Calculated properties

Calculations on the product complex for the gas-phase silylation reaction GaF3 + Si2Cl6 → Ga(SiCl3)F2 + SiCl3F (singlet) with ωB97X-D3(BJ) yield a distance between the Ga and F atoms whose bond is broken in the reaction of 2.25 angstrom, a Mayer bond index of the Ga-F bond that the reaction cleaves of 0.15, a length of the Si-Si bond cleaved in the reaction of 4.42 angstrom, a Mayer bond order of the silicon–silicon bond that breaks during the reaction of 0.00, a d(Ga–Si) for the bond formed by the reaction of 2.37 angstrom and a Mayer bond order for the gallium–silicon bond established in the course of the reaction of 0.89.